Computed values

We ran PBEsol on ordered Mg0.5Zn0.5O (No. 166) (remark: without LO-TO splitting) and found that its top zone-centre optical mode is 614 cm-1.